Simulation summary

[r²SCAN on r²SCAN+rVV10 geometries] (001)-oriented monoclinic HfO2 after surface hydroxylation (7.6 × 10¹⁴ OH/cm² in bridging sites), surface Hf atom (bonded to 6 O, and to F of the adsorbate; 1.1 Å below the adsorbate-free surface's top heavy atom) beside intact adsorbed HF, coverage 0.95 per nm² (remark: at best metastable, as a reacted form is lower): Bader charge of Hf (ground state) = 2.65 e, Bader charge of Hf (with the core hole, counting its charge) = 2.80 e